{"formula": "*SiHCl3 → *SiHCl2 + *Cl on the Si/Ti-terminated Ti5Si3(0001) facet", "xc": "rev-vdW-DF2", "remark": "not checked against measurements; the program warned about an electronic state", "reaction energy (each species adsorbed separately) [eV]": -1.95}
{"formula": "second transition state in the aqueous oxidation of the Ge-Si bond of Ge(SiH3)(OH)F-SiH3 (a cluster model of SiGe) by peracetic acid", "case": "3 further explicit waters, etchant at 1 mol/L, multistep oxidation; at this point: Ge-O forms, Ge-Si breaks, O-O breaks and 2 H transfers", "xc": "B3LYP-D4/C-PCM", "Ge-Si distance (bond to the leaving group) [Å]": 2.548, "magnitude of the imaginary frequency [cm-1]": 161, "Ge-O distance (forming bond) [Å]": 2.715, "angle between the forming bond and the bond to the leaving group [degrees]": 41}
{"formula": "gas-phase dissociative attachment (e + HfCl3(O2CH) → O2CH + HfCl3⁻)", "xc": "CCSD(T)//ωB97X-D3(BJ)", "remark": "not checked against measurements", "thermochemical threshold energy at 0 K [eV]": 4.34}
{"formula": "Ge-doped BP (F-43m, 6.25% of B sites substituted, 2.7×10²¹ cm⁻³)", "case": "neutral dopants arranged periodically, fixed undoped r2SCAN cell, without spin-orbit interaction", "xc": "LAK on r2SCAN geometries", "remark": "not checked against measurements", "theoretical band gap of the undoped host [eV]": 1.768}
{"formula": "amorphous indium gallium zinc oxide with an atomic ratio of In:Ga:Zn = 3:1:1", "case": "O atom (bonded to 3 In; 3.72 Å from the defect) at an O vacancy with one H 3.4 Å away (charge -1; as H on metal; the missing O was bonded to 2 In, 1 Ga and 1 Zn; the metals nearest to the vacant site are In at 1.9 Å, In at 1.9 Å, In at 2.5 Å, Zn at 2.5 Å and Ga at 3.3 Å)", "xc": "LAK on r2SCAN geometries", "remark": "such values missed their lab check; a learned potential made the glass; metals trap two of the electrons, and in HSE06 such forms are almost never as stable as charge +1", "quadrupole coupling C_Q of ¹⁷O [MHz]": 4.60}
{"formula": "H/Si0.5Ge0.5(100)-(2×1) at a coverage of one H on each dimer atom", "case": "etch step H2O2(g) → H2O (near the surface, with no covalent bond to it) + O (on the site's neighbour Si and a further Ge), with the surface's Si-Ge parted (the first reaction of H2O2 near the Si-Si back bond of (*Ge)(*GeH)(*Si)SiH), near the site: one Si that starts bonded to Si at 2.36, Si at 2.36, Si at 2.39 and Ge at 2.41 Å, 1.22 nm² cell", "xc": "r2SCAN+rVV10", "remark": "this method missed its lab check on barriers; another bond may react more easily; one random arrangement of the alloy", "activation barrier (from the adsorbed state) [eV]": 0.70, "transition-state energy (relative to the separated reactants) [eV]": 0.39, "reverse barrier [eV]": 4.63, "overall barrier (largest rise from any state to a later one) [eV]": 0.70}
{"formula": "structurally amorphous Ni54Al36N10", "case": "MQ model, initial moments aligned, static atoms", "xc": "LDA + Kubo-Greenwood on PBEsol geometries", "remark": "the same calculation in PBEsol missed its lab check on glasses; a learned potential made the glass", "residual resistivity of one spin channel alone (spin parallel to the starting moments) [μΩ cm]": 290, "residual resistivity of one spin channel alone (spin antiparallel to the starting moments) [μΩ cm]": 290}
{"formula": "Al(acac)(CH3)2 adsorbed on Al/Ru-terminated RuAl(110)", "case": "acac: acetylacetonate", "xc": "optB88-vdW//rev-vdW-DF2", "remark": "the same calculation in rev-vdW-DF2 missed its lab check on binding energies", "harmonic free energy of adsorption at 10 Pa (200 °C) [eV]": -0.69, "harmonic free energy of adsorption at 10 Pa (300 °C) [eV]": -0.35, "harmonic free energy of adsorption at 10 Pa (400 °C) [eV]": -0.02}
{"formula": "orthorhombic Sb2S3", "case": "substitutional Br impurity at the S site, 4c site, 3-fold coordinated by antimony, average site–Sb distance 2.75 Å", "xc": "DD-RSH-CAM", "remark": "this method missed its lab check", "highest stable charge [e]": 1, "lowest stable charge [e]": -1}
{"formula": "AlHf", "sg": "Cmcm", "case": "one added atom of hafnium, Al-site kick-out, with the displaced Al kept in the cell", "xc": "PBEsol + defect scattering theory", "remark": "not checked against measurements; less reliable, as a host atom has left its site; may depend on the cell's size", "residual resistivity in the dilute limit (averaged over directions) [μΩ cm per at.%]": 54.8}
{"formula": "amorphous Ta3N5", "case": "reaction Ta-N + H2 → Ta-H + H-N of one molecule with one Ta-N bond, at one 2.2 Å bond picked for a low transition state, with the attacked Ta bonded to 6 N, and the leaving N to 4 Ta at angles of 96°, 98° and 160° to the bond, before the molecule comes", "xc": "r2SCAN+rVV10", "remark": "a learned potential made the glass", "Bader charge of the attacked Ta [e]": 2.58, "Bader charge of the leaving N [e]": -1.54}
{"formula": "zincblende BP", "case": "substitutional H impurity at the P site, 1E20 defects/cm3, defect charge -1 e, 1 unpaired e⁻, H relaxed away from the ideal site, free-carrier scattering not included", "xc": "PBEsol (partly with r2SCAN force constants) + T-matrix and Boltzmann transport", "remark": "the same calculation in r2SCAN missed its lab check on dopants that give free carriers; leaves out scattering by the defect's spin or reorientation; from a small supercell, whose images affect the defect strongly", "lattice thermal conductivity at 200 K [W/(m K)]": 185, "lattice thermal conductivity at 400 K [W/(m K)]": 95.5, "lattice thermal conductivity at 600 K [W/(m K)]": 71.0}
{"formula": "a-GaZnO (Ga:Zn = 1:2)", "case": "O atom (bonded to 1 Ga and 3 Zn; 3.72 Å from the defect) at an O vacancy (charge +2; the missing O was bonded to 1 Ga and 2 Zn; nearest metals Zn at 1.8 Å, Ga at 1.9 Å, Zn at 2.2 Å, Ga at 3.1 Å and Zn at 3.4 Å)", "xc": "HSE06 on r2SCAN geometries", "remark": "such values missed their lab check; a learned potential made the glass; includes a lasting rearrangement of the glass", "quadrupole coupling C_Q of ¹⁷O [MHz]": 2.74}
{"formula": "a-InZnO (In:Zn = 1:5)", "case": "O atom (bonded to 4 Zn; 3.74 Å from the defect) at interstitial H (charge +1; as a hydroxyl; nearest metals Zn at 2.3 Å, Zn at 2.4 Å, Zn at 2.5 Å, Zn at 2.6 Å and Zn at 3.1 Å)", "xc": "LAK on r2SCAN geometries", "remark": "such values missed their lab check; a learned potential made the glass", "quadrupole coupling C_Q of ¹⁷O [MHz]": -3.28}
{"formula": "the product complex of the gas-phase silylation IrCl3 + SiHCl3 → Ir(SiCl3)Cl2 + HCl", "case": "triplet", "xc": "PBE0-D3(BJ)//ωB97X-D3(BJ)", "remark": "not checked against measurements; strong spin-orbit coupling is left out", "enthalpy at 298 K relative to the separated reactants [kJ/mol]": -114.5}
{"formula": "bare (001) surface of C54-TiSi2", "case": "intact adsorbed H2Se, surface coverage 0.64 nm⁻²", "xc": "r2SCAN on r2SCAN+rVV10 geometries", "remark": "the thin slab distorts; the surface is metastable, as it has a lower form; at best metastable, as a reacted form is lower", "work function with the adsorbate [eV]": 3.51}
{"formula": "SiCl3CH3 adsorbed on Mo/Si-terminated tetragonal MoSi2(110)", "xc": "rev-vdW-DF2", "zero-point energy change on adsorption [eV]": -0.01, "net Bader charge on the adsorbate [e]": -0.87, "work function change on adsorption (one adsorbate per 1.25 nm²) [eV]": 0.03, "highest harmonic wavenumber of the adsorbate [cm-1]": 3041}
{"formula": "the reaction BH3* → BH2* + H* on Ru(0001) precovered with 6.9 Cl per nm²", "case": "1.02 nm² cell", "xc": "harmonic transition-state theory on optB88-vdW//rev-vdW-DF2", "remark": "the same calculation in rev-vdW-DF2 missed its lab check on clean surfaces' barriers; the saddle has no imaginary mode on a rigid slab; any barrier to entering the layer is left out; the saddle is mainly another motion than the bond's breaking", "log10 of the reaction probability per collision from the gas (300 °C, if the layer doesn't block it)": 0.0}
{"formula": "bilayer of GaSe-type GaInS2 (S-Ga-In-S from the bottom) on GaSe-type GaInS2 (S-In-Ga-S from the bottom) in AbbA CbbC stacking", "case": "registry given bottom first, anions in caps", "xc": "LDA", "remark": "not checked against measurements", "energy relative to AbbA BaaB stacking [meV per unit cell]": -3.09, "interlayer spacing between the facing atomic planes [Å]": 2.865, "interlayer shear mode of rigid layers [cm-1]": 18.9, "interlayer breathing mode of rigid layers [cm-1]": 26.8}
{"formula": "added chlorine atom in amorphous Ti42C17N41", "case": "one simulated sample, most stable site, local environment of Ti at 2.36, 2.37 and 2.44 Å, neglecting zero-point motion", "xc": "r²SCAN", "remark": "not checked against measurements; a site's energy may be too low, if the glass itself settled; a most stable site has a host atom moved to another place, and a lower one may have been missed; a learned potential made the glass", "solution energy at the most stable site (per atom, from Cl2 gas) [eV]": -1.81}
{"formula": "bare AlN(10-10)", "case": "band of the antisymmetric C-H stretch of CH3 bonded to N (mixed with the C-H stretch of CH3 bonded to N; the 2nd highest in wavenumber of 3 such; 7 modes per cell) at the reacting site after the step Hf(NMe2)4 → Hf(NMe2)3* + NMe2*, computational cell 0.9 nm² in area", "xc": "GGA-PBEsol", "remark": "not checked against measurements; the product may have lower forms; rough, from few k-points", "infrared intensity (per cell, summed over both in-plane directions) [km/mol]": 170}
{"formula": "(10-10) LaCl3", "case": "reaction La(HCOO)* + Cl* + HCOOH(g) → La(HCOO)2* + HCl(g) at a top La atom (originally bonded to 8 Cl), periodic surface cell, 1.96 nm² in area", "xc": "rev-vdW-DF2//r2SCAN+rVV10", "remark": "not checked against measurements", "reaction energy of the ligand's uptake [eV]": -0.06}
{"formula": "NH2NH on the Rh(111) surface at a hexafluoroacetylacetonate precoverage of 1.3 nm⁻²", "case": "1.57 nm² cell, hfac: hexafluoroacetylacetonate", "xc": "rev-vdW-DF2", "shortest bond from adsorbate N to surface Rh [Å]": 2.09, "N-H bond length within the adsorbate [Å]": 1.03, "N-N bond length within the adsorbate [Å]": 1.44}
{"formula": "the gas-phase protolysis Ir(CH2CHCHCH2)Cp + N2H4 → Ir(CH2CHCHCH2)(NH2NH) + CpH", "xc": "CCSD(T)//ωB97X-D3(BJ)", "remark": "the same calculation in ωB97M-V missed its lab check on transition metals' reaction enthalpies", "reaction enthalpy at 298 K [kJ/mol]": 155.0}
{"formula": "amorphous indium gallium zinc oxide with an atomic ratio of In:Ga:Zn = 1:1:2", "case": "O atom (neighbours Ga at 1.83 Å (which has 4 O), Zn at 1.98 Å (4 O), In at 2.11 Å (5 O)), non-defective cell, melt-quench realization 8, spectrum broadened by 1 eV, photon energies calibrated using the experimental ZnO peak", "xc": "LAK with a full core hole on r2SCAN geometries", "remark": "not checked against measurements; a learned potential made the glass", "peak cross-section of the O K-edge absorption (1st of 3 peaks) [Mb]": 0.77, "peak cross-section of the O K-edge absorption (2nd of 3 peaks) [Mb]": 0.82, "peak cross-section of the O K-edge absorption (3rd of 3 peaks) [Mb]": 0.40}
{"formula": "diamond-cubic Ge", "sg": "Fd-3m", "case": "Mn on Ge's site, at the measured lattice, charge -1, spin 2, about Cs symmetry, nucleus: Mn with 4 Ge at 2.46 to 2.50 Å, part of the defect and with the most spin", "xc": "HSE", "remark": "not checked against measurements", "quadrupole coupling eQVzz/h of ⁵⁵Mn [MHz]": 47.9, "field-gradient asymmetry η": 0.16}
{"formula": "α-Al2O3", "case": "complex formed by a substitutional Y impurity at the Al site and a substitutional La impurity at the Al site, charge -1, spin 1/2, about C1 symmetry, nucleus: Al with 6 O at 1.78 to 2.06 Å, 4.89 Å from the atom with the most spin", "xc": "PBEsol on HSE06 geometries", "remark": "the isotropic part lacks core polarization", "isotropic ²⁷Al hyperfine coupling a [MHz]": 64.3, "axial ²⁷Al hyperfine coupling b (A∥ = a + 2b) [MHz]": 1.29}
{"formula": "a-InZnO (In:Zn = 1:2)", "case": "O atom (bonded to 2 In and 2 Zn; 3.33 Å from the defect) at an O vacancy holding one H (charge -1; as H on metal; the missing O was bonded to 5 Zn; nearest metals Zn at 1.8 Å, Zn at 1.9 Å, Zn at 2.1 Å, Zn at 2.2 Å and Zn at 2.3 Å)", "xc": "LAK on r2SCAN geometries", "remark": "such values missed their lab check; a learned potential made the glass; it may ionize in a larger cell; metals trap two of the electrons, and in HSE06 such forms are almost never as stable as charge +1", "quadrupole coupling C_Q of ¹⁷O [MHz]": 1.01}
{"formula": "near-interface hydrogen interstitial in a-Al2O3/bixbyite-In2O3(001)", "case": "0.4 Å from interface 2 in a-Al2O3, bonded to 1 O for q = +1 and to 1 In for q = -1", "xc": "HISS", "remark": "one site in one model; one charge is only metastable; the same calculation in HSE06 missed its lab check", "transition level above valence band of bixbyite In2O3 (+1/-1) [eV]": 4.80}
{"formula": "monoclinic HfO2", "case": "complex formed by H at an interstitial site and a missing O atom, O site with 4 Hf ligands, mean bond length 2.20 Å, net spin moment 0 μB when the charge is -1 and 1 μB when it is -2", "xc": "r²SCAN", "remark": "such energies were too low in their lab check", "vertical photoionization energy (electron release from charge -2) [eV]": 0.71}
{"formula": "Nb_i in amorphous Ti47N33O20", "case": "optimized from starting points in the largest free-volume pockets, avg. over sites", "xc": "PBEsol on r2SCAN geometries", "remark": "the same calculation in r2SCAN missed its lab check; a learned potential made the glass; other atoms move most in some hops; the glass settled further at some sites; single hops understate the barrier to diffusion", "barrier of the easiest single hop [eV]": 1.51, "solution energy at the easiest hop's saddle (against bulk Nb) [eV]": 1.48}
{"formula": "elementary step SiHCl3* → SiHCl2* + Cl* on Si-terminated WSi2(112) (tetragonal phase) at an initial Cl* coverage of 8.0 nm⁻²", "case": "slab area 1.24 × 10⁻¹⁴ cm² per cell", "xc": "harmonic transition-state theory on r2SCAN+rVV10//rev-vdW-DF2", "remark": "the same calculation in rev-vdW-DF2 missed its lab check on clean surfaces' barriers; the layer has a lower arrangement that the search missed; the surface itself rearranges; counts from the reactant's rearranged layer; the top may be too high, as its layer is in a higher form than the reactant's; may include a further rebuilding of the surface", "log10 of the reaction probability per collision from the gas (300 °C, if the layer doesn't block it)": -35.7}